Calculated properties

P42/mnm GeO2(110) on Fm-3m HfO2(110)
functional: r²SCAN+rVV10
work of separation: 1.68 J/m²
shortest distance across: 1.78 Å
interface dipole: 2.92 eV

P63/mmc C(0001) on P-3m1 La2O3(0001)
functional: r²SCAN+rVV10
remark: this method failed a lab check: work of separation
work of separation: 0.36 J/m²

bismite-type Bi₂O₃(1̄01)/Rh(001) interface
functional: r²SCAN+rVV10
remark: this method failed a lab check: a work of adhesion's change between two substrates
work of separation: 1.49 J/m²
work of adhesion (at most twice the metal's surface energy): 1.49 J/m²
contact angle: 121 degrees

Fd-3m HfMo2(111) on Fm-3m Mg2Ge(111)
functional: r²SCAN+rVV10
remark: this method failed a lab check: work of separation
work of separation: 2.56 J/m²

film of cubic ErAuSn(110) on tetragonal AlInAs₂(112) [zincblende (110)]
functional: r²SCAN+rVV10
work of separation: 1.48 J/m²
shortest distance across: 2.55 Å
interface dipole: -0.45 eV

W-terminated CuAl2-type W₂B(001)/TiAl(101) interface
functional: r²SCAN+rVV10
remark: this method failed its lab check
work of separation: 5.04 J/m²
work of adhesion (at most twice the metal's surface energy): 4.09 J/m²
contact angle: 0 degrees

Fm-3m HfC(100) on P4/mmm TiAl(110)
functional: r²SCAN+rVV10
work of separation: 2.23 J/m²
shortest distance across: 2.13 Å
contact potential: -0.05 eV

film of A15 Nb₃Au(110) on CsCl-type NdZn(110)
functional: r²SCAN+rVV10
work of separation: 3.29 J/m²
shortest distance across: 2.74 Å
contact potential: 0.74 eV

I4/mmm WSi2(110) on P-3m1 CaMg2N2(0001)
functional: r²SCAN+rVV10
remark: this method failed a lab check: work of separation
work of separation: 1.46 J/m²

P213 CoSi(100) on Fm-3m GeTe(100)
functional: r²SCAN+rVV10
remark: this method failed a lab check: work of separation
work of separation: 1.71 J/m²

I4/mmm WSi2(101) on Pmn21 WTe2(001)
functional: r²SCAN+rVV10
work of separation: 0.42 J/m²
shortest distance across: 2.57 Å
contact potential: 0.55 eV

film of orthorhombic Sr₂Sn(100) on cubic Li₃Sb(100)
functional: r²SCAN+rVV10
work of separation: 1.21 J/m²
shortest distance across: 2.76 Å
interface dipole: -0.05 eV